PBE predicts that Pb3GeO4 [Cm] (remark: doubtful: it includes the strain energy of another functional's geometry) has a formation energy of -1.10 eV/atom.